First-principles data

Within MACE-MPA-0 (machine-learned potential), perovskite GdScO3 is found to have a formation energy from the elements of -3.66 eV atom⁻¹.
Within PET-MAD-S 1.6 (machine-learned potential), RbYCdAs2 [Cmc21] is found to have a formation energy from the elements of -0.87 eV atom⁻¹.
Within rev-vdW-DF2, an isolated sheet of C3 Si2 Sn1 [#44] (1 layer) is found to have a formation energy from the elements of 0.60 eV atom⁻¹.
Within GGA-PBE, Al1 Cu2 F8 In1 [#71] is found to have a formation energy from the elements of -2.22 eV atom⁻¹.
Within SevenNet-l3i5 (machine-learned potential), Sn2Ge3Se2TeS2 [Cm] is found to have a formation energy from the elements of -0.27 eV atom⁻¹.
Al5 Cu2 Ir1 Ni2 [#8] was studied in MACE-MPA-0 (machine-learned potential), where its formation energy from the elements equals -0.49 eV atom⁻¹.
Within GGA-PBE, chalcopyrite AgInS2 is found to have a formation energy from the elements of -0.43 eV atom⁻¹.
An isolated sheet of ordered Sb2S1.5Te1.5 [#8] (1 layer) was studied in PBE+D3(BJ), where its formation energy from the elements equals -0.12 eV atom⁻¹.
HfMoP2 [Imm2] was studied in GGA-PBEsol, where its formation energy from the elements equals -1.01 eV atom⁻¹.
ordered In0.4Ga0.6P [#44] was studied in PBE+D3(BJ) (remark: doubtful: it includes the strain energy of another functional's geometry), where its formation energy from the elements equals -0.30 eV atom⁻¹.
Within GGA-PBEsol, Ga5P2As3 [Imm2] is found to have a formation energy from the elements of -0.34 eV atom⁻¹.
Cu1 La1 Pt4 [#65] was studied in r²SCAN, where its formation energy from the elements equals -0.79 eV atom⁻¹.
Within GGA-PBE, chalcopyrite LiInSe2 is found to have a formation energy from the elements of -0.89 eV atom⁻¹.
Sb2AsNF [C2/m] was studied in r²SCAN (remark: doubtful: it includes the strain energy of another functional's geometry), where its formation energy from the elements equals -0.38 eV atom⁻¹.
C12 Nb2 Si9 Ta1 [#157] was studied in SevenNet-l3i5 (machine-learned potential), where its formation energy from the elements equals -0.11 eV atom⁻¹.
Within r²SCAN, Hf2TiN3 [Immm] (remark: doubtful: it includes the strain energy of another functional's geometry) is found to have a formation energy from the elements of -1.97 eV atom⁻¹.
Si1 Ta2 V3 [#194] was studied in GGA-PBEsol, where its formation energy from the elements equals -0.37 eV atom⁻¹.
Within GGA-PBEsol, an isolated sheet of Ba4 Cl4 P4 Sn1 Zr3 is found to have a formation energy from the elements of -1.07 eV atom⁻¹.
Within rVV10, Mo3 Se1 Te7 W1 [#156] is found to have a formation energy from the elements of -0.17 eV atom⁻¹.
Sn4S5Se3 [Cm] was studied in SevenNet-l3i5 (machine-learned potential), where its formation energy from the elements equals -0.35 eV atom⁻¹.
YGe2SbTe5 [P3m1] was studied in r²SCAN+rVV10 (remark: doubtful: it includes the strain energy of another functional's geometry), where its formation energy from the elements equals -0.48 eV atom⁻¹.
Zn2SSe [P3m1] was studied in PET-OMAD-S+D3(BJ) (machine-learned potential), where its formation energy from the elements equals -0.72 eV atom⁻¹.
C1 Si3 [#156] was studied in GGA-PBE, where its formation energy from the elements equals 0.30 eV atom⁻¹.
Within GGA-PBEsol, Be2Mg3O5 [Imm2] is found to have a formation energy from the elements of -2.65 eV atom⁻¹.